DFT results

Within r²SCAN+rVV10, Ge1 Mg2 P2 Se1 [I-4m2] (temperature: 300) is found to have a lattice thermal conductivity κ$_{L}$ in the c direction at room temperature from the phonon BTE with the r2SCAN functional of 6.81 W/mK and a κ$_{L}$ enhancement of the isotopically pure crystal over natural abundance at room temperature in r2SCAN with van der Waals interactions of 5.8 %.